MnZnGe (space group I4/mmm)
functional: HSE06
computed electronic band gap: 0.00 eV

hexagonal Cu2Hf (space group P6/mmm), (0001) in-plane biaxial strain of +0.75%
functional: PBEsol
lowest zone-center optical phonon frequency (negative if imaginary): 116.9 cm^-1